DFT results

Formula & Case & Functional & Minimum Ga-Cu distance between adsorbate Ga and surface Cu [Å] & Minimum N-Cu distance between adsorbate N and surface Cu [Å] & Largest adsorption-induced change in Ga-N bond length [Å] & Largest adsorption-induced change in C-N bond length [Å] & Largest adsorption-induced change in C-H bond length [Å] \\
\hline
Ga(NEt2)3 adsorbed on bare Cu(111) & associative (non-dissociative) adsorption at 0.67 nm⁻² & r2SCAN+rVV10 & 2.49 & 2.12 & 0.168 & 0.031 & -0.013 \\